Calculated properties

scalar-relativistic ωB97M-V predicts that the Ga + Ta system (two neutral atoms in free space) (zero of energy at infinitely separated atoms, lowest electronic state obtained) (remark: not checked against measurements) has an interatomic potential at 0.35 Å of 7915.2 eV, an interatomic potential at 0.4 Å of 5339.2 eV, an interatomic potential at 0.45 Å of 3735.9 eV, an interatomic potential at 0.5 Å of 2683.8 eV, an interatomic potential at 0.6 Å of 1431.6 eV and an interatomic potential at 0.7 Å of 780.1 eV.
binary-encounter-Bethe (BEB) theory on Hartree-Fock orbitals with an ωB97M-V threshold predicts that gaseous Si(CF3)Cl3 (name: trichloro(trifluoromethyl)silane) (remark: not checked against measurements) has an electron-impact total ionization cross section (TICS) at 200 eV of 12.0 Å², an electron-impact total ionization cross section (TICS) at 500 eV of 7.36 Å² and an electron-impact total ionization cross section (TICS) at 1000 eV of 4.55 Å².
HSE06 (partly with r2SCAN force constants) + T-matrix and Boltzmann transport gives a fluorine interstitial (F_i) in bixbyite In2O3 in Ia-3 (N_defect = 1e20 cm^-3, charge state -1, free-carrier scattering omitted) (remark: the same calculation in r2SCAN missed its lab check on dopants that give free carriers; the defect's scattering is probably a little low) an average inverse relaxation time for phonon-defect scattering at 0.5 THz (force-constant change ΔK only) of 0.029 ns⁻¹, an average inverse relaxation time for phonon-defect scattering at 1 THz (force-constant change ΔK only) of 0.37 ns⁻¹, an average inverse relaxation time for phonon-defect scattering at 1.5 THz (force-constant change ΔK only) of 1.5 ns⁻¹, an average inverse relaxation time for phonon-defect scattering at 2 THz (force-constant change ΔK only) of 4.1 ns⁻¹, an average inverse relaxation time for phonon-defect scattering at 3 THz (force-constant change ΔK only) of 20 ns⁻¹ and an average inverse relaxation time for phonon-defect scattering at 4 THz (force-constant change ΔK only) of 31 ns⁻¹.
hybrid DFT (HSE06) gives a vacancy of Ga in wurtzite GaN in P63mc (in its lowest form at each charge) (remark: the spin is unsure; not checked against measurements) a P_min (q = +1, E_F at VBM), lowest principal value of the elastic dipole tensor P_ij (P > 0 for expansion) of 7.6 eV, an elastic dipole tensor, middle principal component, q = +1, E_F at VBM, positive if the defect expands the lattice of 9.2 eV and a maximum eigenvalue of the elastic dipole tensor P_ij for q = +1 and E_F = E_VBM (positive = expansive) of 9.2 eV.